Calculated properties

Q: What does r2SCAN+rVV10 give for the etch step (*AsH)(*F)GaF2 → the surface without it + GaF3(g) (GaF3 leaving; once the site has reacted with 3 HF) on clean (110) facet of GaAs (periodic slab with a lateral area of 1.35 nm²) (remark: it's only for a move to another site; the saddle may be that of another motion)?
A: The scissile Ga–As bond length in the transition structure is 2.79 Å and the scissile F–Ga bond length in the transition structure is 3.68 Å.